With HSE06 ΔSCF on r2SCAN geometries, we obtain for a Ga atom (neighbours O at 1.83, 1.84, 1.84 and 1.91 Å; nearest metal Zn at 3.03 Å; 2.52 Å from the defect) at interstitial H (charge +1; as a hydroxyl; nearest metals Zn at 2.2 Å, Ga at 2.5 Å, Ga at 2.8 Å, Zn at 2.8 Å and In at 3.0 Å) in amorphous 3:1:2 indium-gallium-zinc oxide (remark: not checked against measurements; a learned potential made the glass; without the cell's charged background, about 0.2 eV higher per unit of positive charge) a Ga 2p core-level binding energy shift relative to the Ga average in the defect-free film of 0.27 eV.
With r2SCAN on HSE06 geometries, we obtain for a complex of a P substitutional on Si and a vacant Si site (P_Si–Vac_Si) in 4H-SiC (4H polytype, charge 0, spin 3/2, on the hexagonal site of Si and the quasi-cubic site of Si, about Cs symmetry, nucleus: Si with 4 C at 1.83 to 1.92 Å, 4.92 Å from the atom with the most spin, mean of 2 alike) (remark: the isotropic part lacks core polarization) a ²⁹Si a_iso of 9.34 MHz and an anisotropic ²⁹Si hyperfine constant b (A∥ = a + 2b) of 0.15 MHz.
Calculations on a Ru substitutional on Y (Ru_Y) in YAl3N4 (Cm) (ordered phase of the alloy) with r2SCAN yield a Bader charge of the Ru atom in charge state +2 of 1.36 e, a Bader charge of the Ru atom in charge state +1 of 1.14 e and a Bader charge of the Ru atom in charge state 0 of 0.93 e.
With r2SCAN+rVV10, we obtain for a (0001) slab in vacuum with 10 cation layers cleaved from bulk wurtzite GaN (space group P6_3mc) (2×2 supercell, 3 OH⁻ adsorbed on the positive surface and as many H⁺ on the negative surface per 35 Å² cell) (remark: not checked against measurements; sensitive to the arrangement of H; the k-mesh can miss a band edge) an IP of the P+ surface of 6.92 eV, an ionisation energy I of the surface with negative bound charge of 3.84 eV, an electron affinity of the positive polar surface of 4.93 eV, an Eea (negatively polarised face) of 1.86 eV and a calculated band-gap energy (counting any surface states) of 1.99 eV.
With rev-vdW-DF2, we obtain for the transfer of one H atom from adsorbed Cp to the Si-terminated CoSi2(111) surface to leave adsorbed cyclo[CCHCHCHCH] (remark: this method missed its lab check) an activation energy from the adsorbed reactant of 0.85 eV.
With r2SCAN+rVV10, we obtain for a trimethylindium molecule adsorbed on the bare (100) surface of TiN (adsorbed as the whole molecule, 0.86 per square nanometre) a shortest adsorbate–surface In–N distance of 2.33 Å and a largest In-C bond length change upon adsorption of 0.047 Å.
With rev-vdW-DF2, we obtain for CHNH* → CH* + NH* on Si-terminated C54-TiSi2(111) (remark: not checked against measurements) a surface reaction energy ΔE, each adsorbate in its own cell of -0.40 eV.
Calculations on the initial uptake of bis(cyclopentadienyl)dihydridomolybdenum with no inhibitor on (100) face of Cu2O with 5.6 bridging OH groups per square nanometer, as a model of natively oxidized copper, against amorphous SiO2 with 4.1 OH groups per square nanometer (at 10 Pa precursor) with transition-state theory on optB88-vdW//r2SCAN+rVV10 (no better than guessing on published processes) (remark: r2SCAN+rVV10 missed its lab check on sticking probabilities; first steps on ideal surfaces, not a film's selectivity; one patch of a glass that a learned potential made; the limits are for a further step that takes 1 s or no time; the slab has a lower form; this approach missed its lab check on selectivity; uptake on SiO2 may be too high; uptake on oxidised Cu may be too low) yield a lower bound of log10 of the oxidized-Cu-to-SiO2 uptake-rate ratio at 150 °C of -13.2, a lower bound of log10 of the oxidized-Cu-to-SiO2 uptake-rate ratio at 250 °C of -10.5, an upper bound on log10(rox-Cu/r_SiO2) at 150 °C of -10.3 and an upper bound on log10(rox-Cu/r_SiO2) at 250 °C of -8.4.
Calculations on C substituting for one Ni atom at a depth of 4.3 Å in Al-terminated NiAl(100) (C shifts off the site during geometry optimization) with rev-vdW-DF2 (remark: this method missed its lab check on pure metals; the clean slab may be magnetic; run without spin, though it may be magnetic) yield an energy of substituting carbon from gaseous CH4 less 2 H2 for nickel, with the removed atom going to ferromagnetic solid nickel of 4.45 eV.
Calculations on the aqueous cleavage of the Ge-Sn bond of Ge(OH)3-SnH3 (a cluster model of GeSn) by OH⁻ (3 further explicit waters, etchant at 1 mol/L, associative path) with ωB97M-V/SMD//B3LYP-D4 (remark: this method missed its lab check) yield a ΔG of the reactant complex vs. separated reactants (25 °C) of 11.1 kJ mol⁻¹, a Gibbs energy of activation Δ‡G for TS1 measured from the isolated reactants (formation of the Ge-O bond, 25 °C) of 32.0 kJ mol⁻¹, a ΔG of the first intermediate (adduct) vs. separated reactants at 25 °C of 14.6 kJ mol⁻¹, a ΔG_TS2 relative to the free reactants (Ge-Sn breaking, T = 25 °C) of 49.3 kJ mol⁻¹, a G(INT2) − G(separated reactants) at 25 °C (bond broken, new group on the center) of 32.5 kJ mol⁻¹ and a relative Gibbs energy of the third transition state (hydrogen transfer, 25 °C, separated reactants = 0) of 75.5 kJ mol⁻¹.
With optB86b-vdW on r2SCAN geometries, we obtain for Ni diffusion via vacancies in TaN (P-6m2) (substitutional on the N site, paired with V_N) (remark: the same calculation in r2SCAN missed its lab check; may not be converged with the cell's size) an Ea for diffusion at constant cv of 1.95 eV.
Calculations on the reaction Al(CH3CH(CH2)CH3)3Br* + TiBr3* → Al(CH3CH(CH2)CH3)2Br* + Ti(CH3CH(CH2)CH3)Br3* on Al-terminated γ-TiAl(110) with RPBE//rev-vdW-DF2 (remark: this method puts whole depositions too far uphill; may include the slab's own magnetism) yield a surface reaction energy ΔE, each adsorbate in its own cell of 0.03 eV.
Calculations on wurtzite GaN with Ca on 4.17% of the cation sites and Ti on 4.17% of the cation sites (stress-free, one quasi-random Ga44Ca2Ti2N48 cell, single domain) with r2SCAN (remark: the same calculation in r2SCAN+rVV10 missed its lab check) yield a piezoelectric modulus d33 of 3.2 pm/V, a piezoelectric modulus d31 of -1.6 pm/V, a piezoelectric modulus d15 of -3.1 pm/V and an effective piezoelectric coefficient d33,f of a clamped film along c of 2.33 pm/V.
With r2SCAN, we obtain for an O atom (bonded to 1 In, 1 Ga and 1 Zn; 3.41 Å from the defect) at an O vacancy holding one H (charge -1; as H on metal; the missing O was bonded to 1 Ga and 2 Zn; nearest metals Ga at 1.8 Å, Zn at 2.3 Å, Zn at 2.7 Å, In at 3.1 Å and Ga at 3.8 Å) in amorphous InGaZnO4 of low density (4.75 g/cm³) (remark: such values missed their lab check; a learned potential made the glass; metals trap two of the electrons, and in HSE06 such forms are almost never as stable as charge +1) a ¹⁷O quadrupolar coupling constant C_Q of 4.58 MHz and an EFG tensor asymmetry of 0.53.
Calculations on tricarbonyl(trimethylenemethane)ruthenium adsorbed on a full inhibitor layer of (dimethylamino)trimethylsilane (bound by SiMe3(NMe2) + H* → SiC3H9* + C2H7N; 3.0 per nm²) on hydroxylated monoclinic ZrO2(-111) facet bearing 4.5 bridging OH groups per square nanometer (cell footprint 1.33 nm²) with transition-state theory on optB88-vdW//r2SCAN+rVV10 (remark: not checked against measurements; with estimated vibrations) yield a log10 of the rate coefficient for molecular desorption in s⁻¹ at 150 °C of 11.9 and a log10 of the rate coefficient for molecular desorption in s⁻¹ at 250 °C of 13.0.
Calculations on F on O's site next to a vacancy of O in HfO2 (Pca21) (in its lowest form at each charge) with HSE06 (remark: the supercell may bias an open shell's anisotropy; not checked against measurements) yield a lowest principal elastic dipole moment at charge 0 (positive sign: defect expands the lattice) of -5.3 eV, a median of the three elastic dipole tensor eigenvalues for the defect with charge 0 (positive when the crystal tends to expand) of -0.8 eV and a maximum eigenvalue of the elastic dipole tensor Pij for q = 0 (positive = expansive) of 3.2 eV.
Calculations on the gas-phase dissociative ionization e⁻ + BMe2(PH3) → BMe2⁺ + PH3 + 2 e⁻ with CCSD(T)//ωB97X-D3(BJ) (remark: not checked against measurements) yield a thermodynamic energy threshold E_thr at 0 K of 6.95 eV.
With PW6B95-D3(BJ)//ωB97X-D3(BJ), we obtain for the vapor-phase conversion of InF3 and Al(CH3)3 into In(CH3)F2 and Al(CH3)2F by exchange of ligands (remark: not checked against measurements) a ΔHr(T = 298 K) of -170.9 kJ mol⁻¹.
Calculations on R3m-structured InGaZnO4 with 7.7×10²⁰ Al atoms per cubic centimeter in place of 6.25% of its Zn atoms (Ga and Zn ordered into separate layers, periodic impurities in the neutral charge state, lattice vectors from r2SCAN before doping, SOC off) with LAK on r2SCAN geometries (remark: the same calculation in HSE06 missed its lab check) yield an absorption-edge blueshift of the pristine host in the rigid-band approximation (RBA) at equivalent electron doping of 0.979 eV, a Drude effective mass of the dopant-free host with as many conduction electrons, modelled with rigid bands of 0.394 mₑ and an unscreened plasmon energy of the undoped host at matched electron density in the rigid-band approximation (RBA) of 1.64 eV.
With HSE06, we obtain for a complex of a P substitutional on Si and interstitial H (P_Si–H_i) in β-Si3N4 (charge +1, spin 1/2, about C1 symmetry, nucleus: N with 3 Si at 1.73 to 1.74 Å, 2.41 Å from the atom with the most spin) (remark: this charge is never the stable one) a ¹⁴N isotropic hyperfine coupling constant of 5.08 MHz, an axial part b of the ¹⁴N hyperfine interaction (A∥ = a_iso + 2b) of 2.78 MHz, a ¹⁴N quadrupole coupling constant e²qQ/h of -2.27 MHz, an asymmetry parameter of the electric-field-gradient (EFG) tensor of 0.07, a N↑ − N↓ in the atom's Voronoi cell of 0.044 electrons and a Ns↑ − Ns↓ in the atom's PAW sphere of 0.002 electrons.
With optB88-vdW//rev-vdW-DF2, we obtain for CH3OH adsorbed on Si-terminated MnP-type RhSi(011) (axes b < a < c) (remark: the same calculation in rev-vdW-DF2 missed its lab check on binding energies) a harmonic Gibbs free energy of adsorption at 10 Pa and 200 °C of 0.29 eV, a harmonic Gibbs free energy of adsorption at 10 Pa and 300 °C of 0.53 eV and a harmonic Gibbs free energy of adsorption at 10 Pa and 400 °C of 0.76 eV.
Calculations on an O atom (bonded to 1 In, 2 Ga and 1 Zn at 1.93 to 2.35 Å) in amorphous 2:2:1 indium-gallium-zinc oxide (defect-free, melt-quenched sample 1) with r2SCAN with semicore states (remark: such values missed their lab check; a learned potential made the glass) yield a ¹⁷O quadrupolar coupling constant C_Q of 4.59 MHz.
Calculations on an O interstitial (O_i) in ZnO (charge 0, C1 but nearly Cs symmetry, local vibrational mode: the highest of 4, mainly a stretch of O-O) with r2SCAN (remark: its lab check passed, but had no case like this) yield a ν_harm(¹⁸O) − ν_harm(¹⁶O) for isotopic substitution of the defect O of -25.7 1/cm and a Δω_harm (¹⁶O → ¹⁸O, one O at 1.47 Å from the defect O) of -26.5 1/cm.
Calculations on Sn cluster with 6 atoms on Ti(0001) (lowest-lying isomer found, unreacted with the support) with PBEsol (remark: the same calculation in r2SCAN+rVV10 missed its lab check; the program warned about an electronic state; the slab's magnetism may be an artefact) yield an energy released per atom when isolated adatoms aggregate into the cluster (positive if exothermic) of 0.14 eV, an energy required to detach a single atom from the cluster onto the bare surface as an isolated adatom of 0.09 eV, a binding energy per atom relative to free atoms (positive = bound) of 4.69 eV, a fragmentation energy, N → 4 + 2 atoms, both fragments adsorbed of 0.06 eV and a fragmentation energy, N → 3 + 3 atoms, both fragments adsorbed of -0.05 eV.
Calculations on the reaction Si2H6(g) + Cl* → SiH3* + SiH3Cl(g) (exchange with a surface group; the two bonds swap partners) at a surface Ge atom next to Si on Cl-covered Si(001)-2×1 (2.36 nm² cell) with r2SCAN+rVV10 (remark: not checked against measurements) yield an activation barrier relative to the adsorbed state of 2.12 eV, an apparent activation energy (TS relative to the separated reactants) of 1.89 eV and an energy barrier of the reverse surface reaction, from adsorbed products of 2.45 eV.
With HSE06, we obtain for an H at an O vacancy site in amorphous In Zn oxide with In and Zn in the atomic ratio 5:1 (averaged over 3 sites coordinated by 3 In and 1 Zn, EF at the CBM, referenced to ½O2 and ½H2) (remark: a learned potential made the glass; not checked against measurements) an energy of formation for charge state +1 of 2.65 eV.
With HSE06 on r2SCAN geometries, we obtain for an O atom (of a hydroxyl; neighbours Zn at 2.10 Å (which has 4 O), In at 2.17 Å (5 O), In at 2.27 Å (5 O); H at 1.012 Å; 1.01 Å from the defect) at an O vacancy holding two H (charge +2; as one H on metal and a hydroxyl; the missing O was bonded to 3 In and 1 Zn; nearest metals Zn at 1.9 Å, In at 2.1 Å, In at 2.2 Å, In at 2.4 Å and In at 3.6 Å) in amorphous 4:1:1 indium-gallium-zinc oxide (remark: such values missed their lab check; a learned potential made the glass) a ¹⁷O quadrupolar coupling constant C_Q of -3.21 MHz and an EFG tensor asymmetry of 0.72.
With transition-state theory on rev-vdW-DF2//r2SCAN+rVV10, we obtain for the reaction O-[C4H12NSi]* + Ti(NMe2)4 → O-Ti(NMe2)3* + [C4H12NSi]NMe2* (Ti(NMe2)4 = tetrakis(dimethylamido)titanium) at a full inhibitor layer of bis(dimethylamino)dimethylsilane (bound by SiMe2(NMe2)2 + H* → SiC4H12N* + C2H7N; 2.0 per nm²) on amorphous TiO2 with 4.1 OH per nm² (1.46 nm² cell, gas at 10 Pa) (remark: not checked against measurements; from a constrained structure, not a true saddle; one patch of a glass that a learned potential made; the true top may be higher; with estimated vibrations) a base-10 logarithm of the unimolecular rate constant from the adsorbed state in s⁻¹ at 250 °C of -5.5.
With r2SCAN + Landauer transport, we obtain for O at the asymmetric Σ75 52.2° GB with planes (3 -4 0)/(2 -11 10) in face-centred cubic Ir (lowest-energy structure located, 3.61 solutes per nm²) (remark: this method missed its lab check on pure metals' clean boundaries; the solute changed the boundary's structure) an additional specific resistance due to the solute of 0.098 fΩ m², a RA of 0.684 fΩ m², an average reflection probability R for electrons incident from the (3 -4 0) grain of 58.4 %, an average reflection probability R for electrons incident from the (2 -11 10) grain of 57.8 % and a G/A (Landauer) of 0.8486 ×10¹⁵ S/m².
With LDA on r2SCAN+rVV10 geometries, we obtain for Mg in place of Ti at the 180° domain wall on (100) in tetragonal PbTiO3 (with a and b clamped to SrTiO3, charge -2, defect at (0.5, 0.5, 0.5) of the non-polar parent's cell, one defect per 65 Å² of wall, wall moving held flat) (remark: not checked against measurements; uncorrected for its images' field, which can attract the wall; may not be converged with the cell's length) an energy barrier for the domain wall to step through the defect in the easier direction of 0.214 eV, a domain-wall step barrier through the defect, harder direction of 0.215 eV, an overall activation energy for the domain wall to cross the defect, easier direction of 0.553 eV and a maximum cumulative energy rise as the domain wall passes the defect, harder direction of 0.556 eV.
Calculations on the reaction EtOH → OEt* + H* (by O-H scission; EtOH = ethanol) on native cobalt oxide, modelled as wurtzite CoO(0001) with 5.7 bridging OH/nm² (cell footprint 1.40 nm²) with optB88-vdW//r2SCAN+rVV10 (remark: not checked against measurements; this method nearly closes the oxide's gap) yield a ΔE_rxn (separated reactants → adsorbed products) of -1.36 eV.
Calculations on interstitial Mn in diamond-cubic Ge (Fd-3m) (net spin 5 μB at charge +2 and 4 μB at charge +1) with r2SCAN yield a ΔQ (+2/+1) of 1.66 amu^½ Å and a largest single-atom relaxation between charge states +2 and +1 of 0.08 Å.